Calculated properties

| compound | space group | system | measured | functional | remark | result |
|---|---|---|---|---|---|---|
| PbCdSe2 | C2/m | - | - | PET-MAD-S 1.6 (machine-learned potential) | - | lowest zone-center optical phonon frequency (negative if imaginary) 37.44 cm-1 |
| LuFeNS | P4/mmm | - | - | GGA-PBEsol | not the ground state | lowest zone-center optical phonon frequency (negative if imaginary) -204.7 cm-1 |
| LaGa2 | P6/mmm | uniaxially strained by +1% along [1-100] | - | SG4 | - | lowest zone-center optical phonon frequency (negative if imaginary) 66.18 cm-1 |
| ordered PbS0.4Se0.2Te0.4 | I4mm | - | - | MACE-MPA-0 (machine-learned potential) | - | lowest zone-center optical phonon frequency (negative if imaginary) -81.02 cm-1 |
| MgTiH6 | R-3 | - | - | GGA-PBEsol | - | lowest zone-center optical phonon frequency (negative if imaginary) -1220 cm-1 |
| Fe4CoNi15 | P4/mmm | - | - | r²SCAN | - | lowest zone-center optical phonon frequency (negative if imaginary) 72.63 cm-1 |
| CaLa2HfO6 | P-6m2 | - | - | SevenNet-l3i5 (machine-learned potential) | - | lowest zone-center optical phonon frequency (negative if imaginary) -87.58 cm-1 |
| YNi2 | Fd-3m | - | - | r²SCAN | - | lowest zone-center optical phonon frequency (negative if imaginary) 128.8 cm-1 |
| rock-salt RbF | Fm-3m | +2% uniaxial strain along [001] | unstrained RbF (Fm-3m): electronic permittivity = 1.94; unstrained RbF (cubic, Fm-3m): refractive index = 1.396 (at 589 nm) | GGA-PBEsol | - | lowest zone-center optical phonon frequency (negative if imaginary) 122.2 cm-1; mean electronic dielectric constant ε_∞ 2.131; direction-averaged n(0) 1.460; birefringence n_∥ − n_⊥ relative to the optic axis -0.004 |
| Fe5Ni2 | C2/m | - | - | MACE-MPA-0 (machine-learned potential) | - | lowest zone-center optical phonon frequency (negative if imaginary) 132.1 cm-1 |
| C13H16Ru | P-1 | at a pressure of 4 GPa | - | r2SCAN+D3(BJ) | - | lowest zone-center optical phonon frequency (negative if imaginary) 61.46 cm-1 |
| UReB3 | P6_3/mmc | uniaxially strained by +1.6% along [11-20] | - | r²SCAN | - | lowest zone-center optical phonon frequency (negative if imaginary) 120.4 cm-1 |
| ordered Pb2HgSe2.5Te0.5 | P-3m1 | - | - | HSE | - | lowest zone-center optical phonon frequency (negative if imaginary) -43.47 cm-1 |
| NaRb2Ag3BiSb | R3m | - | - | PET-OMat-S (machine-learned potential) | - | lowest zone-center optical phonon frequency (negative if imaginary) 41.64 cm-1 |
| Hf4Fe3Rh | P4/mmm | - | - | r²SCAN | - | lowest zone-center optical phonon frequency (negative if imaginary) 54.70 cm-1 |
| Sc5Co4Si | P4/mmm | - | - | HSE | - | lowest zone-center optical phonon frequency (negative if imaginary) 80.56 cm-1 |
| Sc2Ag2Cu2CdIn | P-4m2 | - | - | HSE | - | lowest zone-center optical phonon frequency (negative if imaginary) 35.63 cm-1 |
| YLuFe2CGe2 | Cm | - | - | PET-OMat-S (machine-learned potential) | - | lowest zone-center optical phonon frequency (negative if imaginary) 92.39 cm-1 |
| Ba2PtNiO6 | Fm-3m | - | - | MACE-MPA-0 (machine-learned potential) | - | lowest zone-center optical phonon frequency (negative if imaginary) 76.34 cm-1 |
| PdTl6 | P4/mmm | - | - | HSE | - | lowest zone-center optical phonon frequency (negative if imaginary) 25.37 cm-1 |
| Ru2PtAl3 | P4/mmm | - | - | GGA-PBEsol | - | lowest zone-center optical phonon frequency (negative if imaginary) 89.56 cm-1 |
| Hf6CO2 | P-31m | - | - | HSE | - | lowest zone-center optical phonon frequency (negative if imaginary) 94.13 cm-1 |
| Zr2InTe4 | P2/m | - | - | GGA-PBEsol | - | lowest zone-center optical phonon frequency (negative if imaginary) 43.42 cm-1 |
| Ni4Al | I4/m | - | - | PET-OMat-S (machine-learned potential) | - | lowest zone-center optical phonon frequency (negative if imaginary) 186.9 cm-1 |